Task: estimate the DFT (PBEsol) result for a neutral scandium-site vacancy (V_Sc) in Zr2HfSc in P4/mmm (32-atom host supercell, chemical potentials taken from the elemental phases).
Answer: formation energy 2.3 eV

Task: estimate the DFT (r2SCAN) result for Ru12W in Im-3.
Answer: E_f 0.3 eV per atom

Q: What does DFT (PBEsol) give for GaHf3C in Cmcm?
A: The bulk elastic modulus is 156 GPa.

Q: What does DFT-LDA give for the (001) facet of Cu6PdPt5 in P2/m (slab thickness = 13.0 Å)?
A: The E_vac − EF is 5.7 eV.

Task: estimate the DFT (r2SCAN) result for IrV3Zr2 in R-3m.
Answer: average volume per atom 17 Å3/atom

Task: estimate the DFT (PBEsol) result for neutral boron at an interstitial site (B_i) in Ru2SrP2 in I4/mmm (supercell of 25 atoms).
Answer: electronic density of states near the Fermi level (within about 0.4 eV) 0.351 states/eV per atom

Q: What does r2SCAN+rVV10 give for a 2D form of InSbSe in Pm (number of layers: 1) (remark: doubtful)?
A: The valence band maximum below the vacuum level is 5.4 eV.

Q: What does hybrid DFT (HSE06) give for Sn substituting for Ti (site 1 of 6) in Ti6V2CN3 in Cm (1 in 18)?
A: The electronic density of states near the Fermi level (within about 0.4 eV) is 0.423 states/eV per atom.

Task: estimate the rev-vdW-DF2 result for a neutral S vacancy (site 1 of 4) in HfSn3S4Se4 in P3m1 (36-atom cell) (remark: doubtful).
Answer: M_tot per cell 0.247 Bohr magnetons and maximum local spin moment 0.045 Bohr magnetons

Q: What does DFT (r2SCAN) give for bismuth-site phosphorus (P_Bi) in BiPd2Sr in R-3m (1/8 substitution)?
A: The lattice parameter a is 4.688 angstrom, the lattice constant c is 15.46 angstrom, the average bond length at the dopant site (6 nearest neighbors) is 2.569 angstrom and the atomic volume change ΔΩ/Ω0 is -2.130 %.

Task: estimate the optPBE-vdW result for Mo2W2V7 in C2/m.
Answer: electronic density of states near the Fermi level (within about 0.4 eV) 1.126 states/eV per atom

Q: What does hybrid DFT (HSE06) give for the (010) surface of Rb2AgTaS4 in Fddd (10.1 Å film)?
A: The calculated band gap is 2.6 eV.

Task: estimate the DFT-LDA result for the (010) facet of Au2Mg5Ba in Immm (slab thickness = 12.4 Å) (remark: doubtful: it includes the strain energy of another functional's geometry).
Answer: surface energy σ 0.9 J/m^2

Task: estimate the MACE-MPA-0 (machine-learned potential) result for Fe2MoV5 in I4/mmm.
Answer: elastic stiffness c44 73.12 GPa and ν (Hill average) 0.338

Q: What does DFT (PBEsol) give for silver-site indium (In_Ag) (site 2 of 3) in Ag5Pd3 in Cmmm (1/20 substitution)?
A: The substitution energy is -1.3 eV.

Q: What does DFT (PBEsol) give for a neutral Zr-on-Nb antisite in Zr2Ti2NbN5 in R3m (40-atom cell, from the pure elements) (remark: doubtful: the cells may differ in a second way, such as a distortion that only some of them made, so their differences needn't come from the stated change)?
A: The formation energy is -1.4 eV.

Task: estimate the DFT (PBEsol) result for Ru substituting for Ag in AgInSe2 in R-3m (1 in 13).
Answer: electronic density of states near the Fermi level (within about 0.4 eV) 0.329 states/eV per atom

Q: What does DFT (PBEsol) give for Ba2SrTi2O7 in Cmmm (remark: doubtful)?
A: The hole effective mass mh* harmonically averaged over directions is 1.302 m₀.

Task: estimate the DFT (r2SCAN) result for the (11-20) facet of ZnCuBa2 in R3m (slab thickness = 6.7 Å).
Answer: surface energy σ 0.5 J/m^2

Q: What does DFT-LDA give for the (100) facet of CuMgCa in Pbcm (slab thickness = 11.4 Å)?
A: The calculated band gap is 0.0 eV.

Task: estimate the rev-vdW-DF2 result for HfCu2Se3 in P2_1/m.
Answer: calculated band gap 0.3 eV

Q: What does PET-OMat-S+D3(BJ) (machine-learned potential) give for InSc2N3 in I4/mmm?
A: The bulk elastic modulus is 189 GPa.

Q: What does PET-OMat-S (machine-learned potential) give for a neutral gallium-site vacancy (V_Ga) (site 1 of 3) in AlGa2N3 in P-4m2 (48-atom host supercell, chemical potentials taken from the elemental phases) (remark: doubtful: the cell, or its vacuum, may be too small for this result)?
A: The formation energy is 6.4 eV.

Q: What does PET-OMat-S (machine-learned potential) give for the (100) facet of Hg4CdSSe4 in I-4m2 (slab thickness = 8.6 Å)?
A: The surface energy σ is 0.1 J/m^2.

Task: estimate the r2SCAN+rVV10 result for Al3Sc5 in I4/mmm.
Answer: E_f -0.4 eV per atom

Task: estimate the DFT (PBEsol) result for a neutral Pb vacancy in Pb2AlTaO6 in Fm-3m (30-atom cell, from the pure elements).
Answer: formation energy 4.1 eV

Q: What does SCAN+rVV10 give for the (10-10) facet of Pt3SrSi2 in P6_3/mmc (slab thickness = 3.6 Å)?
A: The electronic density of states near the Fermi level (within about 0.2 eV) is 0.629 states/eV per atom.

Q: What does PET-OMAD-S (machine-learned potential) give for the (11-20) facet of Au2Pt in P-3m1 (slab thickness = 4.3 Å)?
A: The surface energy σ is 1.6 J/m^2.

Task: estimate the DFT (r2SCAN) result for a sheet of Zr2TiTe6 (remark: doubtful).
Answer: electronic density of states near the Fermi level (within about 0.4 eV) 0.287 states/eV per atom

Q: What does DFT (r2SCAN) give for CrNi9Cu2 in P4/mmm?
A: The lattice parameter a is 3.504 angstrom and the lattice constant c is 10.52 angstrom.

Task: estimate the DFT (r2SCAN) result for neutral antisite tin on the iridium sublattice (Sn_Ir) in Sn4Ir4Sr3 in I-42m (supercell of 33 atoms).
Answer: electronic density of states near the Fermi level (within about 0.4 eV) 0.316 states/eV per atom

Task: estimate the hybrid DFT (HSE06) result for phosphorus-site sulfur (S_P) in Pb3Zr5P in P6_3/mcm (1/4 substitution).
Answer: electronic density of states near the Fermi level (within about 0.4 eV) 0.403 states/eV per atom